a regular Si-Si bond with added H and OH near the interface of SiO2 on Si(001) (model 2) (1.9 Å into the Si from interface 1) was studied in HSE06 (remark: one site in one model), where its net spin moment (charge state 0) equals 0.00 μB.
Within HSE06, a regular As-As bond near the Al2O3/As-terminated In0.5Ga0.5As(001) interface (1.2 Å into the In0.5Ga0.5As from interface 1, the upper As-terminated (001) face of In0.5Ga0.5As against Al2O3, at a site bonded to 1 As + 1 Ga + 1 In) (remark: one site in one model) is found to have a net spin moment (charge state 0) of 0.00 μB and a shortest distance across the vacancy, As-As (charge state 0) of 2.52 Å.
Within HSE06, O vacancy with added H near the amorphous SiO2/amorphous InGaZnO4 interface (model 2) (at a depth of 0.4 Å in amorphous SiO2 from interface 1) (remark: one site in one model) is found to have a net spin moment (charge state -1) of 0.00 μB, a length of the H atom's shortest bond, to Si (charge state -1) of 1.465 Å and an intrinsic atomic orbital (IAO) charge of the H atom (charge state -1) of -0.22 e.
O vacancy with added N near the amorphous HfO2/amorphous InGaZn4O7 interface (at a depth of 0.9 Å in amorphous InGaZn4O7 from interface 2) was studied in HSE06 (remark: one site in one model), where its net spin moment (charge state -1) equals 0.00 μB, its length of the N atom's shortest bond, to Zn (charge state -1) equals 1.911 Å and its intrinsic atomic orbital (IAO) charge of the N atom (charge state -1) equals -1.33 e.
an O vacancy with added H near the interface of orthorhombic Hf0.5Zr0.5O2(100) on amorphous SiO2 (at a depth of 0.7 Å in orthorhombic Hf0.5Zr0.5O2, measured from interface 1) was studied in HSE06 (remark: one site in one model), where its net spin moment (charge state +1) equals 0.00 μB, its length of the H atom's shortest bond, to Zr (charge state +1) equals 2.003 Å and its intrinsic atomic orbital (IAO) charge of the H atom (charge state +1) equals -0.33 e.
Within HSE06, Nb on Mo's site beside O on S's site in free-standing monolayer 2H-MoS2 (remark: the spin is unsure; such sites, shapes and spins missed their lab check) is found to have a net spin moment (charge +1) of 2 μB.
a Ga vacancy near the interface of Al2O3 on GaN(0001) (3.4 Å deep in GaN from interface 1, the Ga-polar (0001) face of GaN in contact with Al2O3, 4-fold N coordinated) was studied in HSE06 (remark: one site in one model), where its net spin moment (charge state 0) equals 3 μB, its shortest distance across the vacancy, N-N (charge state 0) equals 3.45 Å and its largest Hirshfeld spin of one atom, on N (charge state 0) equals 0.74 μB.
Within HSE06, a Ge dangling bond (backed by two Ge and one O) near the interface of HfO2 on Ge(001) (0.3 Å into the Ge from interface 2, the lower (001) face of Ge against HfO2) (remark: one site in one model) is found to have a net spin moment (charge state +1) of 0.00 μB, a length of the Ge atom's shortest bond, to O (charge state +1) of 1.81 Å and an intrinsic atomic orbital (IAO) charge of the Ge atom (charge state +1) of 0.76 e.